RPBE predicts that nickel grain boundary diffusion in fcc silver at the Σ9 (221)[1-10] symmetric tilt GB (remark: the same calculation in r2SCAN missed its lab check; may depend on the cell's width) has a segregation energy referenced to the solute's lowest-energy site in bulk Ag (negative values favor segregation) of -0.04 eV.